Calculated properties

C7H7N2O8Pr in P-1; r2SCAN+rVV10; hole DOS mass mdh: 15 m0; effective density of states in the valence band at 300 K: 1.5e+21 per cm³; energy separation between the two highest valence bands: 0.02 eV
rhombohedral Cr2IrN in R3m, No. 160; DFT (r2SCAN) (remark: metallic, and in good metals electrons carry most of the heat); bulk/shear modulus ratio: 1.49; longitudinal wave velocity: 6.14 km s⁻¹; shear wave velocity: 3.66 km s⁻¹; average elastic wave velocity vm: 4.05 km s⁻¹; Debye temperature: 540 K; amorphous limit of the lattice thermal conductivity: 1.5 W/m·K
monoclinic Ba5IrAg2 in C2/c, No. 15; DFT (r2SCAN); Fermi-level DOS including spin-orbit effects: 0.57 per eV per atom
monoclinic La6Ag3Zn in P2_1/m, No. 11; DFT (r2SCAN); La 5d PDOS at EF (states/eV/La atom): 1.15; La 4f PDOS at EF (states/eV/La atom): 0.13; Ag 4d PDOS at EF (states/eV/Ag atom): 0.060; Zn 3d PDOS at EF (states/eV/Zn atom): 0.016
monoclinic KAgBr4 in C2/c, No. 15; r2SCAN+rVV10; E above hull: 53 meV per atom; E_coh per atom: 2.46 eV/atom; mass per unit volume: 4.20 g/cm^3
V4GaSiN2 in P-6m2; DFT (r2SCAN); magnetic moment per atom: 0.00 μ_B/atom
rhombohedral YInS3 in R-3, No. 148; r2SCAN shifted to the HSE06 gap; static refractive index n(0): 2.51; electronic dielectric constant: 6.30; refractive index at 589 nm: 2.69; long-wavelength Δn: 0.019; Δn(589 nm): 0.004; Abbe no.: 9.9
cubic SrNpF6 in Fm-3m, No. 225; DFT (r2SCAN); magnitude of ms(Np) with SOC: 2.45 μ_B; total ms (with SOC): 2.88 μB per formula unit